At the HSE12s level, the point defect Pd_V in pyrochlore O₇V₂Y₂ (on 1 of 8 sublattice sites) shows a total spin magnetic moment of the cell of 7 Bohr magnetons and a largest on-site spin moment of 0.898 Bohr magnetons.